Computed values

With r2SCAN+rVV10, we obtain for the reaction O-SiH2I* + OH → O-SiHI* + H2O (hydrogen abstraction by a radical; following O-H* + SiH2I2 → O-SiH2I* + HI; the grafted Si is bonded to one O of the surface) on α-cristobalite SiO2(101) with a single-silanol density of 4.9 nm⁻² (computational cell spanning 1.63 nm^2) (remark: the saddle may be that of another motion) a ZPE contribution to Ea (from the adsorbed state) of -0.04 eV and a ΔE_ZPE of the TS, referenced to infinitely separated reactants of 0.03 eV.